Computed values

Crystal; Symmetry; System; Method; Generalised configuration coordinate offset ΔQ between the +1 and 0 charge states [amu^½ Å]; Maximum atomic displacement between charge states +1 and 0 [Å]
InGaZnO4 (IGZO); P2/m; point defect Ir_{Ga}, cation-ordered cell, M = 1 μB at charge +1, M = 2 μB at charge 0; DD-r²SCAN; 2.35; 0.22